According to DFT (PBEsol), the (100) face of Mg3Rh2Zn4 in C2/m, No. 12 (film 8.3 angstroms in thickness) has a work function of 3.9 eV.
At the hybrid DFT (HSE06) level, the (110) face of LiMgPtSb in F-43m, No. 216 (film 9.1 angstroms in thickness) shows a work function of 2.5 eV.
According to DFT (PBEsol), a (10-11) film of Cr8Ru5 (about 8 Å thick, with Ta for the outermost Cr) has a work function of 4.3 eV.
According to hybrid DFT (HSE06), the (100) face of FePt2Ga in I4/mmm, No. 139 (film 3.9 angstroms in thickness) (remark: doubtful: the cells may be in different spin or electronic states, so their differences needn't come from the stated change) has a work function of 4.7 eV.
At the r2SCAN+rVV10 level, the (010) face of BaCuCrTe3 in P21/m, No. 11 (film 8.4 angstroms in thickness) shows a work function of 4.2 eV.
At the r2SCAN+rVV10 level, the (010) face of MnFeB2 in Amm2, No. 38 (film 5.8 angstroms in thickness) shows a work function of 4.4 eV.
According to DFT (PBEsol), the (110) face of Pt3Sb2 in Ibam, No. 72 (film 11.1 angstroms in thickness) has a work function of 4.5 eV.
According to DFT (PBEsol), the (010) face of Sr2Au2Sb in Immm, No. 71 (film 9.9 angstroms in thickness) has a work function of 3.6 eV.
At the DFT (LDA) level, the (100) face of TaNb2Ru5 in Pbam, No. 55 (film 5.4 angstroms in thickness) shows a work function of 4.1 eV.
At the vdW-DF-C09 level, the (11-20) face of Ir2RhCo3 in P3m1, No. 156 (film 7.9 angstroms in thickness) shows a work function of 4.5 eV.
According to DFT (r2SCAN), the (100) face of La8AgGa2 in C2/m, No. 12 (film 18.1 angstroms in thickness) has a work function of 2.9 eV.
According to hybrid DFT (HSE06), the (110) face of Co3CuAl4 in P4/mmm, No. 123 (film 6.0 angstroms in thickness) has a work function of 4.6 eV.
At the DFT (PBEsol) level, a (100) film of Rh2InSn (thickness ≈ 9 Å, indexed as {110} in the underlying cubic cell, Mg substituted for the outermost In) shows a work function of 4.4 eV.
According to DFT (r2SCAN), the (10-10) face of TiMoSi in P-62m, No. 189 (film 17.8 angstroms in thickness) has a work function of 4.3 eV.
At the HSEsol+SOC level, the (001) surface of PdHg in P213 (7.8 Å film) shows a work function of 4.6 eV.
At the DFT (PBEsol) level, a (101) film of Co3Ni2Al5 (thickness ≈ 11 Å, indexed as {510} in the underlying cubic cell, In substituted for the outermost Al) shows a work function of 4.3 eV.